HfO2 in Pbcn (+1.5% uniaxial strain along [001], other dimensions held) was studied in MS-PBEl, where its electron effective mass m* equals 0.99 m0.

Cu2CaGeS2Se2 in C2 was studied in TASK, where its electron effective mass m* equals 0.82 m0.

Y3TaO7 in Cmcm (+4.5% shear strain between [001] and [100]) was studied in GGA-PBEsol, where its electron effective mass m* equals 0.95 m0.

Within r²SCAN, Al5GaN5As in P1 is found to have an electron effective mass m* of 0.26 m0.

Co2BiAsS2 in P21 was studied in vdW-DF-C09 (remark: doubtful), where its electron effective mass m* equals 0.72 m0.

Within mBEEF, ScTaN2O in Fmmm is found to have an electron effective mass m* of 0.81 m0.

Within r²SCAN, cesium sodium lithium bromide (Cs2NaLi2Br5) in P1 (+3% uniaxial deformation along [100], cell otherwise fixed) is found to have an electron effective mass m* of 0.40 m0.

C10H6Ga2F4N4 in C2/m (+3% uniaxial strain along [001], other dimensions held) was studied in r²SCAN+rVV10 (remark: doubtful), where its electron effective mass m* equals 3.60 m0.

Within rVV10, C28H12F4N4O2S2 in P-1 (pressurized to 4 GPa) (remark: doubtful: the gap is so narrow that the bands may be inverted) is found to have an electron effective mass m* of 1.28 m0.

Within r²SCAN, strontium tin oxide (Sr4Sn3O10) in I4/mmm (+0.8% (100) biaxial strain) is found to have an electron effective mass m* of 0.31 m0.

Within vdW-DF-cx, YHfTaO6 in P-31c is found to have an electron effective mass m* of 1.09 m0.

Within WC, barium lutetium copper telluride (BaLuCuTe3) in Cmcm is found to have an electron effective mass m* of 0.46 m0.